Formula; Symmetry; System; Functional; Remark; Result
amorphous In-Ga-Zn oxide (In:Ga:Zn = 3:2:1); -; "In atom (bonded to 4 O; 3.92 Å from the defect) at an O vacancy (charge +2; the missing O was bonded to 1 In, 2 Ga and 1 Zn; nearest metals Zn at 2.4 Å, Ga at 2.5 Å, In at 2.8 Å, Ga at 2.9 Å and Ga at 3.5 Å)"; r2SCAN meta-GGA; "not checked against measurements; a learned potential made the glass; without the cell's charged background, about 0.2 eV higher per unit of positive charge; with the core hole its sign may differ"; "initial-state In 1s core-level shift (CLS) from the mean In binding energy in the defect-free film 0.52 eV; initial-state In 1s core-level shift (CLS) from the same atom's binding energy in the pristine structure 0.09 eV"
gaseous WO2Br2; -; name: dibromodioxotungsten; binary-encounter-Bethe (BEB) theory on G0W0 levels//ωB97X-D3(BJ); not checked against measurements; "maximum of the total ionization cross section σ_ion(E) for electron collisions 14.8 Å²; energy of the electron-impact ionisation cross-section maximum 76 eV"
4H-SiC(0001) with a single hydrogen atom chemisorbed on each first-layer Si atom; -; etch step (*C)3Si• + ClF3(g) → (*C)3SiF + ClF2(g) (the dangling bond taking F from ClF3), simulation cell of 0.98 nm²; HSE06-D3(BJ)//r2SCAN+rVV10; "this method missed its lab check on barriers; a state is metallic, and so sensitive to the k-mesh; a structure isn't fully relaxed; its electronic state is in doubt; no saddle was found; on the hexagonally stacked one of this polytype's two terraces; semilocal DFT tends to lower or remove radicals' barriers"; largest forward energy span between any two states of the reaction profile, including desorption 0.08 eV
monoclinic HfO2; P21/c, no. 14; Sn substituting for Hf neighboring C substituting for O (Sn_Hf–C_O), charge -1, spin 1/2, on the O site with 4 Hf at a mean 2.20 Å, about C1 symmetry, nucleus: Hf with 6 O at 2.03 to 2.28 Å and 1 C at 2.24 Å, 2.24 Å from the atom with the most spin; HSE06 hybrid DFT; "this charge is never the stable one; the isotropic part lacks core polarization"; "A_iso(¹⁷⁷Hf) 65.4 MHz; axial part (A∥ − A_iso)/2 of the ¹⁷⁷Hf hyperfine tensor 8.06 MHz"
V_O defect in the vicinity of the interface between Al2O3 and the Ga-terminated (001) surface of GaAs; -; 5.9 Å into the amorphous Al2O3 from interface 2, the lower cation-terminated (001) face of GaAs against Al2O3, at a site bonded to 3 Al; HISS; "one site in one model; a metastable level in HSE06; the same calculation in HSE06 missed its lab check"; (+1/0) charge transition level above the VBM of GaAs 1.19 eV
amorphous gallium zinc oxide with an atomic Ga:Zn ratio of 1:1; -; "O atom (bonded to 3 Ga; 3.64 Å from the defect) at interstitial H (charge -1; as H on metal; nearest metals Zn at 1.7 Å, Ga at 1.8 Å, Zn at 3.1 Å, Zn at 3.2 Å and Ga at 3.2 Å)"; LAK on r2SCAN geometries; "such values missed their lab check; a learned potential made the glass; usually not the lowest form at this charge"; ¹⁷O quadrupolar coupling constant C_Q 5.02 MHz
WO3; P21/c; Br on O's site, on the 4e site with 2 W neighbours at a mean 1.97 Å; HSE06 hybrid DFT; "a lower state may be missing; an unsure finite-size correction; the carriers may be the host's own; a charge may not be stable; the host's gap is unsure; this method missed its lab check"; "ε(+6/+5) − Ev 0.54 eV; Ec − ε(+6/+5) 2.63 eV"
the gas-phase dissociative electron attachment e⁻ + Ti(SiMe3)(OMe)3 → Ti(OMe)3 + SiMe3⁻; -; -; r2SCAN-D4//ωB97X-D3(BJ); not checked against measurements; thermodynamic threshold energy at 0 K 1.32 eV
ligand-exchange pathway from SiH2I2 + Ga(CH3)3 to SiHI2CH3 + GaH(CH3)2 in the gas phase; -; -; CCSD(T)//ωB97X-D3(BJ); not checked against measurements; heat of reaction ΔH at 298 K -20.1 kJ/mol
reaction Al(Cp)* → Al* + (Cp)* on Al/Ru-terminated RuAl(110); -; -; r2SCAN+rVV10//rev-vdW-DF2; "this method puts whole depositions too far uphill; an adsorbate's ring lies on the surface, and has nearly left its metal; the slab's lower magnetic state isn't used"; reaction energy relative to isolated adsorbed species, without coadsorbate interactions -0.53 eV
amorphous In-Zn oxide (In:Zn = 1:1); -; "O atom (neighbours Zn at 1.94 Å (which has 4 O), Zn at 2.04 Å (4 O), In at 2.17 Å (6 O), In at 2.45 Å (4 O); 3.85 Å from the defect) at an O vacancy (charge 0; the missing O was bonded to 1 In and 2 Zn; nearest metals Zn at 1.7 Å, In at 1.8 Å, Zn at 2.3 Å, Zn at 3.4 Å and Zn at 3.5 Å)"; HSE06 on r2SCAN geometries; "such values missed their lab check; a learned potential made the glass; the structure isn't a minimum in HSE06"; "¹⁷O quadrupolar coupling constant C_Q -2.49 MHz; electric field gradient asymmetry parameter 0.46"
amorphous InGaZnO4 (cooled at 270 K/ps); -; "O atom (of a hydroxyl; neighbours In at 2.12 Å (which has 5 O), Zn at 2.17 Å (5 O), In at 2.37 Å (6 O); H at 0.973 Å; 0.97 Å from the defect) at interstitial H (charge +1; as a hydroxyl; nearest metals Ga at 2.6 Å, Zn at 2.7 Å, In at 2.7 Å, In at 3.0 Å and In at 3.0 Å), 1 eV broadening, energy scale calibrated to ZnO's measured peak"; r2SCAN with a full core hole; "such values missed their lab check; a learned potential made the glass; includes a lasting rearrangement of the glass"; "O K-edge absorption onset at a cross section of 0.25 Mb 533.10 eV; E_centroid (O K-edge XAS, 528–548 eV) 539.43 eV; position of the 1st of 3 absorption peaks at the O K edge 536.5 eV; O K-edge absorption peak energy (2nd of 3 peaks) 541.3 eV; photon energy at the 3rd of 3 O K-edge absorption maxima 544.9 eV"
Zr_Al near the a-ZrO2/a-Al2O3 interface; -; at a depth of 2.0 Å in amorphous Al2O3 from interface 1, 5-fold coordinated by O; r2SCAN meta-GGA; "one site in one model; shallow levels aren't counted"; thermodynamically stable charge state for all Fermi levels in the gap of amorphous ZrO2 1 e
amorphous gallium zinc oxide with an atomic Ga:Zn ratio of 2:1; -; "O atom (bonded to 3 Ga; 2.51 Å from the defect) at an O vacancy with one H 2.8 Å away (charge -1; as H on metal; the missing O was bonded to 2 Ga and 1 Zn; the metals nearest to the vacant site are Ga at 1.5 Å, Ga at 1.5 Å, Zn at 2.6 Å, Ga at 3.5 Å and Zn at 3.5 Å)"; LAK on r2SCAN geometries; "such values missed their lab check; a learned potential made the glass; metals trap two of the electrons"; ¹⁷O quadrupolar coupling constant C_Q 4.51 MHz
Co; P63/mmc, no. 194; fully relaxed (11-22)[11-2-3] shear deformation; r2SCAN meta-GGA; "the same calculation in PBEsol missed its lab check; the functionals may not fail in the same way; this functional wrongly puts hcp cobalt above fcc, which may make its peak early; the crystal gives way abruptly"; τ_ideal (true shear stress, first peak) 3.46 GPa
the gas-phase ligand exchange SnCl4 + Ga(CH3)3 → Sn(CH3)Cl3 + Ga(CH3)2Cl; -; -; transition-state theory with Eckart tunneling on PBE0-D3(BJ)//ωB97X-D3(BJ); not checked against measurements; "log10 of the high-pressure-limit rate constant (cm³ molecule⁻¹ s⁻¹) at 100 °C -17.4; log10 of the high-pressure-limit rate constant (cm³ molecule⁻¹ s⁻¹) at 200 °C -16.8; log10 of the high-pressure-limit rate constant (cm³ molecule⁻¹ s⁻¹) at 300 °C -16.4; log10 of the high-pressure-limit rate constant (cm³ molecule⁻¹ s⁻¹) at 400 °C -16.1"